Computed values

K3OBr in P4/mbm
functional: r2SCAN+rVV10
average net Bader charge per K atom: 0.79 e
average net Bader charge per O atom: -1.52 e
average net Bader charge per Br atom: -0.85 e